With hybrid DFT (HSE06), we obtain for the (10$\bar{1}$0) facet of NiCoAs (P$\bar{6}$2m) (10.4-Å-thick slab) (remark: doubtful: it includes the strain energy of another functional's geometry) a surface energy σ of 1.79 J/m².
Calculations on a neutral aluminum monovacancy in Al$_{2}$TiCl$_{8}$ (C2/c) (44-atom supercell, elemental reference states) with r2SCAN+D3(BJ) yield an E$_{form}$ of 1.55 eV.
Calculations on FeSr$_{2}$O$_{3}$Br (P4/nmm) with DFT (LDA) yield a density of electronic states g(E) within roughly 0.4 eV on either side of the Fermi level of 0.379 states/eV per atom and a largest local spin magnetic moment μ$_{spin}$ of 3.482 μB.
With DFT-PBEsol, we obtain for the (10$\bar{1}$0) facet of AuMgBa (P$\bar{6}$2m) (21.0-Å-thick slab) a surface energy σ of 0.63 J/m².
With DFT (r2SCAN), we obtain for the (10-10) surface of NaTl2CrCl6 (P-3m1) (11.9 Å film) an EA of 4.07 eV.
Calculations on a sheet of Al$_{2}$MgSe$_{4}$ (R$\bar{3}$m) (1-layer) with rVV10 yield an enthalpy of formation of -0.93 eV per atom.
Calculations on a neutral ruthenium-on-platinum antisite in PtRu$_{5}$ (P$\bar{6}$2m) (periodic cell with 36 atoms) with mBEEF yield a density of electronic states g(E) within roughly 0.4 eV on either side of the Fermi level of 0.863 states/eV per atom.
With rVV10, we obtain for a sheet of Zr3Ti2S10 (C2/m) (2 layers) a mean NN distance of 2.500 Å, a vertical distance between the top and bottom atoms of 8.838 Å and an average spacing between adjacent layers of 5.806 Å.
Calculations on Ga$_{4}$AlZn$_{3}$ (R$\bar{3}$m) with HISS yield a K$_{0}$ of 67 GPa.
Calculations on L12 Pt$_{3}$Ti (Pm$\bar{3}$m) with DFT (LDA) (remark: doubtful: the average over energy may be far from the value at the Fermi level itself, and can even change the other way) yield a density of electronic states g(E) within roughly 0.4 eV on either side of the Fermi level of 0.756 states/eV per atom.
With DFT (LDA), we obtain for Cu3VSTe3 (R3m) a hole effective mass (harmonic mean over directions) of 0.383 mₑ.
Calculations on the (10-10) surface of Mg2Ni3P (P63/mmc) (4.2 Å film) with DFT (r2SCAN) yield a mean NN distance of 2.397 Å, a geometric slab thickness excluding atomic radii of 2.933 Å and a shortest interatomic distance of 2.273 Å.
With LDA+SOC, we obtain for the (101) facet of InPd$_{2}$Pu$_{2}$ (P4/mbm) (3.5-Å-thick slab) (remark: not the ground state; doubtful: it includes the strain energy of another functional's geometry) a surface energy σ of 1.55 J/m².
With DFT (r2SCAN), we obtain for lead substituting for molybdenum in layered hexagonal MoMgN$_{2}$ (1 of 8 replaced) a lattice constant a of 2.960 Å, a unit cell dimension c of 10.54 Å, a mean dopant-site bond length (CN = 6) of 2.244 Å and a ΔV/V (per-atom volumes) of 3.620 %.
Calculations on nickel substituting for platinum (site 5 of 6) in Pd$_{4}$Pt$_{6}$Si$_{5}$ (C2) (1 of 12 replaced) with DFT-PBEsol yield an energy of substitution of 0.59 eV.
Calculations on Y4Se3STe2 (C2) with hybrid DFT (HSE06) yield an average distance from Se to its 4 nearest neighbors of 2.839 Å and an average distance from S to its 4 nearest neighbors of 2.749 Å.
Calculations on a sheet of Mo$_{2}$WS$_{5}$Te with HISS (remark: doubtful) yield an E$_{vac}$ − E$_{VBM}$ of 5.75 eV.
With DFT (r2SCAN), we obtain for a sheet of Pd$_{2}$FeO$_{6}$ (P$\bar{3}$1m) (3-layer slab) a calculated bandgap of 0.00 eV.
Calculations on a sheet of Sn$_{3}$Zr$_{2}$S$_{7}$Se$_{3}$ (Cm) (2-layer slab) with r2SCAN+rVV10 yield a calculated lowest direct bandgap of 1.377 eV.
With DFT (r2SCAN), we obtain for CuScBaSe$_{3}$ (Cmcm) a mean atomic volume of 24.2 A^3/atom.
With DFT (r2SCAN), we obtain for the (100) facet of AuY$_{2}$Si$_{2}$ (P4/mbm) (13.6-Å-thick slab) a surface energy σ of 1.33 J/m².
With r2SCAN+SOC, we obtain for hafnium substituting for yttrium in NiZnYGe$_{2}$ (I$\bar{4}$m2) (1 of 5 replaced) (remark: doubtful: it includes the strain energy of another functional's geometry) an energy of substitution of 1.88 eV.
Calculations on CuScSe$_{2}$ (P3m1) with DFT-PBEsol yield a K$_{0}$ of 80 GPa.
With HISS, we obtain for indium substituting for tin in SnAgSc (P6$_{3}$mc) (1 of 12 replaced) a density of electronic states g(E) within roughly 0.4 eV on either side of the Fermi level of 0.141 states/eV per atom.